First-principles data

When PaSc2CsS4 [R-3m, No. 166] is calculated with r2SCAN, the formation energy per atom is -1.9 eV/atom.
When TaW7 [Im-3m] is calculated with r2SCAN+rVV10, the formation energy per atom is -0.1 eV/atom.
We ran r2SCAN on NiZr2Si4SbTe [Cmmm, No. 65] and found that its formation energy per atom is -0.6 eV/atom.
We ran r2SCAN+rVV10 on thoreaulite (Ta2SnO6) and found that its formation energy per atom is -2.8 eV/atom.
When RuBiO4 [P21/c, No. 14] is calculated with r2SCAN, the formation energy per atom is -1.2 eV/atom.
We ran r2SCAN on Ni5Sr10O19 [Immm, No. 71] and found that its formation energy per atom is -2.2 eV/atom.
We ran r2SCAN+rVV10 on CuAt [F-43m, No. 216] and found that its formation energy per atom is 0.0 eV/atom.
We ran PBEsol on ThTaN3 [Pnma] and found that its formation energy per atom is -1.6 eV/atom.